Simulation summary

Within HISS+SOC, ordered LaSe1.5S0.5 [Imm2] (remark: doubtful: it includes the strain energy of another functional's geometry) is found to have an energy relative to the composition-weighted average of LaSe2 and LaS2 in their Immm forms of 30.96 meV atom⁻¹.